{"compound": "amorphous phase of In-Ga-Zn-O with 3:1:2 cation stoichiometry", "system": "O atom (bonded to 1 In and 2 Ga at 1.81 to 2.21 Å), defect-free, quenched sample 4", "method": "HSE06 on r²SCAN geometries", "remark": "such values missed their lab check; a learned potential made the glass", "NQCC C_Q for ¹⁷O [MHz]": 5.20}
{"compound": "reduced-density amorphous InGaZnO4 (ρ = 5.24 g cm⁻³)", "system": "O atom (bonded to 1 In, 1 Ga and 1 Zn at 1.83 to 2.21 Å), defect-free, quenched sample 8", "method": "DFT-r2SCAN", "remark": "such values missed their lab check; a learned potential made the glass", "NQCC C_Q for ¹⁷O [MHz]": 4.98, "electric-field-gradient (EFG) asymmetry η": 0.65}
{"compound": "amorphous Ga-Zn oxide (Ga:Zn = 1:1)", "system": "O atom (bonded to 2 Ga and 1 Zn; 2.75 Å from the defect) at interstitial H (charge -1; as H on metal; nearest metals Ga at 1.6 Å, Ga at 2.2 Å, Ga at 3.0 Å, Zn at 3.1 Å and Zn at 3.3 Å)", "method": "LAK on r²SCAN geometries", "remark": "such values missed their lab check; a learned potential made the glass; usually not the lowest form at this charge", "NQCC C_Q for ¹⁷O [MHz]": 5.14}
{"compound": "amorphous phase of In-Ga-Zn-O with 4:2:3 cation stoichiometry", "system": "O atom (bonded to 3 In; 3.04 Å from the defect) at an O vacancy (charge 0; the missing O was bonded to 1 In, 1 Ga and 1 Zn; nearest metals Ga at 1.5 Å, Zn at 1.6 Å, In at 2.1 Å, In at 3.2 Å and In at 3.4 Å)", "method": "LAK on r²SCAN geometries", "remark": "such values missed their lab check; a learned potential made the glass", "NQCC C_Q for ¹⁷O [MHz]": -3.35}
{"compound": "amorphous phase of In-Ga-Zn-O with 4:1:1 cation stoichiometry", "system": "O atom (bonded to 3 In; 3.29 Å from the defect) at an O vacancy (charge 0; the missing O was bonded to 1 In, 1 Ga and 2 Zn; nearest metals Ga at 1.6 Å, In at 1.7 Å, Zn at 2.4 Å, Zn at 2.5 Å and Zn at 3.5 Å)", "method": "LAK on r²SCAN geometries", "remark": "such values missed their lab check; a learned potential made the glass", "NQCC C_Q for ¹⁷O [MHz]": 5.19}
{"compound": "amorphous phase of In-Ga-Zn-O with 2:1:2 cation stoichiometry", "system": "O atom (bonded to 1 In and 3 Zn at 1.91 to 2.22 Å), defect-free, quenched sample 1", "method": "HSE06 on r²SCAN geometries", "remark": "such values missed their lab check; a learned potential made the glass", "NQCC C_Q for ¹⁷O [MHz]": 1.88}
{"compound": "amorphous phase of In-Ga-Zn-O with 1:1:4 cation stoichiometry", "system": "O atom (bonded to 1 In, 1 Ga and 1 Zn; 3.08 Å from the defect) at interstitial H (charge -1; as H on metal; nearest metals In at 1.8 Å, Ga at 2.4 Å, Zn at 2.6 Å, Zn at 2.7 Å and Ga at 3.3 Å)", "method": "LAK on r²SCAN geometries", "remark": "such values missed their lab check; a learned potential made the glass; usually not the lowest form at this charge; the sign means little, as η is near 1", "NQCC C_Q for ¹⁷O [MHz]": -3.51}
{"compound": "amorphous indium zinc oxide with an atomic In:Zn ratio of 1:5", "system": "O atom (of a hydroxyl; neighbours Zn at 1.95 Å (which has 4 O), In at 2.23 Å (5 O); H at 0.996 Å; 1.0 Å from the defect) at interstitial H (charge -1; as a hydroxyl; nearest metals Zn at 2.4 Å, Zn at 2.5 Å, In at 2.6 Å, Zn at 2.7 Å and In at 2.9 Å)", "method": "HSE06 on r²SCAN geometries", "remark": "such values missed their lab check; a learned potential made the glass; it may ionize in a larger cell; metals trap two of the electrons, and in HSE06 such forms are almost never as stable as charge +1", "NQCC C_Q for ¹⁷O [MHz]": 6.01, "electric-field-gradient (EFG) asymmetry η": 0.31}
{"compound": "amorphous In-Ga-Zn oxide (In:Ga:Zn = 2:1:1)", "system": "O atom (bonded to 1 In, 1 Ga and 1 Zn; 2.45 Å from the defect) at an O vacancy holding two H (charge 0; as two H on metals; the missing O was bonded to 1 In, 1 Ga and 2 Zn; nearest metals In at 1.9 Å, Ga at 2.0 Å, Zn at 2.1 Å, Zn at 2.2 Å and Zn at 3.6 Å)", "method": "HSE06 on r²SCAN geometries", "remark": "such values missed their lab check; a learned potential made the glass", "NQCC C_Q for ¹⁷O [MHz]": 4.09}
{"compound": "amorphous In-Ga-Zn oxide (In:Ga:Zn = 5:1:6)", "system": "O atom (bonded to 1 In and 3 Zn at 1.94 to 2.05 Å), defect-free, quenched sample 4", "method": "LAK on r²SCAN geometries", "remark": "such values missed their lab check; a learned potential made the glass", "NQCC C_Q for ¹⁷O [MHz]": -3.33}
{"compound": "amorphous In-Ga-Zn oxide (In:Ga:Zn = 10:1:1)", "system": "O atom (bonded to 4 In; to 3 In without the defect; 2.52 Å from the defect) at interstitial H (charge -1; as H on metal; nearest metals In at 1.8 Å, In at 1.9 Å, Ga at 3.1 Å, Ga at 3.3 Å and In at 3.3 Å)", "method": "DFT-r2SCAN", "remark": "such values missed their lab check; a learned potential made the glass; usually not the lowest form at this charge; includes a lasting rearrangement of the glass", "NQCC C_Q for ¹⁷O [MHz]": 3.13, "electric-field-gradient (EFG) asymmetry η": 0.53}
{"compound": "amorphous indium zinc oxide with an atomic In:Zn ratio of 1:3", "system": "O atom (bonded to 1 In and 3 Zn; 3.32 Å from the defect) at an O vacancy (charge +2; the missing O was bonded to 1 In and 3 Zn; nearest metals In at 2.1 Å, Zn at 2.3 Å, Zn at 2.7 Å, Zn at 3.1 Å and Zn at 3.2 Å)", "method": "HSE06 on r²SCAN geometries", "remark": "such values missed their lab check; a learned potential made the glass", "NQCC C_Q for ¹⁷O [MHz]": 2.28}
{"compound": "amorphous phase of In-Ga-Zn-O with 1:3:2 cation stoichiometry", "system": "O atom (bonded to 3 Ga at 1.86 to 1.89 Å), defect-free, quenched sample 5", "method": "DFT-r2SCAN", "remark": "such values missed their lab check; a learned potential made the glass", "NQCC C_Q for ¹⁷O [MHz]": 6.18, "electric-field-gradient (EFG) asymmetry η": 0.48}
{"compound": "amorphous Ga-Zn oxide (Ga:Zn = 1:2)", "system": "O atom (bonded to 4 Zn; 2.78 Å from the defect) at interstitial H (charge -1; as H on metal; nearest metals Zn at 1.7 Å, Zn at 1.7 Å, Zn at 2.8 Å, Ga at 2.8 Å and Zn at 3.1 Å)", "method": "LAK on r²SCAN geometries", "remark": "such values missed their lab check; a learned potential made the glass; usually not the lowest form at this charge", "NQCC C_Q for ¹⁷O [MHz]": 2.81}
{"compound": "amorphous phase of In-Ga-Zn-O with 2:2:1 cation stoichiometry", "system": "O atom (bonded to 2 In, 1 Ga and 1 Zn; to 1 In, 1 Ga and 1 Zn without the defect; 3.45 Å from the defect) at interstitial H (charge +1; as a hydroxyl; nearest metals Ga at 2.4 Å, Zn at 2.5 Å, Ga at 2.5 Å, Ga at 2.8 Å and In at 2.9 Å)", "method": "HSE06 on r²SCAN geometries", "remark": "such values missed their lab check; a learned potential made the glass; includes a lasting rearrangement of the glass", "NQCC C_Q for ¹⁷O [MHz]": -1.84}
{"compound": "amorphous-phase In2O3", "system": "O atom (bonded to 3 In; 2.10 Å from the defect) at an O vacancy (charge +2; the missing O was bonded to 3 In; nearest metals In at 2.2 Å, In at 2.4 Å, In at 2.6 Å, In at 3.2 Å and In at 3.6 Å)", "method": "LAK on r²SCAN geometries", "remark": "such values missed their lab check; a learned potential made the glass", "NQCC C_Q for ¹⁷O [MHz]": -3.81}
{"compound": "amorphous Ga-Zn oxide (Ga:Zn = 2:1)", "system": "O atom (bonded to 1 Ga and 2 Zn; 1.59 Å from the defect) at interstitial H (charge +1; as a hydroxyl; nearest metals Zn at 2.3 Å, Ga at 2.4 Å, Zn at 2.6 Å, Zn at 2.8 Å and Ga at 3.1 Å)", "method": "DFT-r2SCAN", "remark": "such values missed their lab check; a learned potential made the glass", "NQCC C_Q for ¹⁷O [MHz]": 3.49, "electric-field-gradient (EFG) asymmetry η": 0.74}
{"compound": "amorphous indium gallium oxide with an atomic In:Ga ratio of 3:1", "system": "O atom (bonded to 3 In and 1 Ga; 3.27 Å from the defect) at interstitial H (charge +1; as a hydroxyl; nearest metals In at 2.6 Å, In at 2.6 Å, Ga at 2.8 Å, In at 2.8 Å and In at 3.2 Å)", "method": "HSE06 on r²SCAN geometries", "remark": "such values missed their lab check; a learned potential made the glass; includes a lasting rearrangement of the glass", "NQCC C_Q for ¹⁷O [MHz]": -2.13}
{"compound": "amorphous In-Ga-Zn oxide (In:Ga:Zn = 1:1:2)", "system": "O atom (bonded to 2 In, 1 Ga and 1 Zn at 1.81 to 2.35 Å), defect-free, quenched sample 4", "method": "r²SCAN with semicore states", "remark": "such values missed their lab check; a learned potential made the glass", "NQCC C_Q for ¹⁷O [MHz]": -3.67}
{"compound": "amorphous In-Ga-Zn oxide (In:Ga:Zn = 2:3:1)", "system": "O atom (bonded to 1 In and 2 Ga; to 1 In, 2 Ga and 1 Zn without the defect; 3.48 Å from the defect) at interstitial H (charge +1; as a hydroxyl; nearest metals Ga at 2.4 Å, Ga at 2.5 Å, Ga at 2.8 Å, Ga at 2.8 Å and In at 3.2 Å)", "method": "LAK on r²SCAN geometries", "remark": "such values missed their lab check; a learned potential made the glass", "NQCC C_Q for ¹⁷O [MHz]": -3.45}
{"compound": "amorphous indium zinc oxide with an atomic In:Zn ratio of 5:1", "system": "O atom (bonded to 3 In and 1 Zn; 3.64 Å from the defect) at an O vacancy holding one H (charge -1; as H on metal; the missing O was bonded to 3 In; nearest metals In at 1.9 Å, In at 2.0 Å, In at 2.4 Å, In at 2.7 Å and Zn at 4.0 Å)", "method": "DFT-r2SCAN", "remark": "such values missed their lab check; a learned potential made the glass; the structure isn't a minimum in HSE06; it may ionize in a larger cell; metals trap two of the electrons, and in HSE06 such forms are almost never as stable as charge +1", "NQCC C_Q for ¹⁷O [MHz]": -2.82, "electric-field-gradient (EFG) asymmetry η": 0.56}
{"compound": "amorphous phase of In-Ga-Zn-O with 5:1:3 cation stoichiometry", "system": "O atom (bonded to 3 In and 1 Zn; 2.69 Å from the defect) at an O vacancy (charge 0; the missing O was bonded to 2 In, 1 Ga and 1 Zn; nearest metals Ga at 1.8 Å, In at 2.1 Å, In at 2.1 Å, Zn at 2.5 Å and Ga at 3.5 Å)", "method": "LAK on r²SCAN geometries", "remark": "such values missed their lab check; a learned potential made the glass", "NQCC C_Q for ¹⁷O [MHz]": -3.15}
{"compound": "amorphous In-Ga-Zn oxide (In:Ga:Zn = 1:3:6)", "system": "O atom (bonded to 2 In and 1 Ga; 3.61 Å from the defect) at interstitial H (charge -1; as a hydroxyl; nearest metals Zn at 2.5 Å, Zn at 2.6 Å, In at 2.7 Å, Ga at 3.0 Å and Zn at 3.0 Å)", "method": "HSE06 on r²SCAN geometries", "remark": "such values missed their lab check; a learned potential made the glass; it may ionize in a larger cell; metals trap two of the electrons, and in HSE06 such forms are almost never as stable as charge +1; includes a lasting rearrangement of the glass", "NQCC C_Q for ¹⁷O [MHz]": 5.93}
{"compound": "amorphous indium gallium oxide with an atomic In:Ga ratio of 1:1", "system": "O atom (bonded to 2 In and 1 Ga; 3.81 Å from the defect) at an O vacancy (charge 0; the missing O was bonded to 4 In; nearest metals In at 1.7 Å, In at 2.1 Å, In at 2.5 Å, In at 2.6 Å and Ga at 3.8 Å)", "method": "DFT-r2SCAN", "remark": "such values missed their lab check; a learned potential made the glass; includes a lasting rearrangement of the glass", "NQCC C_Q for ¹⁷O [MHz]": -3.84, "electric-field-gradient (EFG) asymmetry η": 0.77}
{"compound": "amorphous-phase Ga2O3", "system": "O atom (bonded to 3 Ga; 2.66 Å from the defect) at an O vacancy (charge 0; the missing O was bonded to 3 Ga; nearest metals Ga at 1.3 Å, Ga at 1.7 Å, Ga at 2.4 Å, Ga at 3.3 Å and Ga at 3.7 Å)", "method": "LAK on r²SCAN geometries", "remark": "such values missed their lab check; a learned potential made the glass", "NQCC C_Q for ¹⁷O [MHz]": 4.88}
{"compound": "amorphous phase of In-Ga-Zn-O with 3:1:1 cation stoichiometry", "system": "O atom (bonded to 1 In, 2 Ga and 1 Zn; 3.69 Å from the defect) at interstitial H (charge +1; as a hydroxyl; nearest metals Ga at 2.6 Å, In at 2.6 Å, In at 2.6 Å, In at 3.0 Å and Zn at 3.2 Å)", "method": "DFT-r2SCAN", "remark": "such values missed their lab check; a learned potential made the glass", "NQCC C_Q for ¹⁷O [MHz]": -2.67, "electric-field-gradient (EFG) asymmetry η": 0.73}
{"compound": "amorphous indium gallium oxide with an atomic In:Ga ratio of 2:1", "system": "O atom (bonded to 1 In and 2 Ga; 3.14 Å from the defect) at an O vacancy holding one H (charge +1; as H on metal; the missing O was bonded to 2 In and 1 Ga; nearest metals Ga at 1.9 Å, In at 2.0 Å, In at 2.1 Å, Ga at 3.4 Å and In at 3.6 Å)", "method": "HSE06 on r²SCAN geometries", "remark": "such values missed their lab check; a learned potential made the glass", "NQCC C_Q for ¹⁷O [MHz]": 5.81}